Computed values

crystal & symmetry & theory & average DOS within approximately ±0.4 eV of the Fermi level [states/eV per atom] \\
\hline
AgPSe & Pnma & MS-PBEl & 0.112 \\
Sc5Pd2Au & I4/mcm & r2SCAN-L & 1.151 \\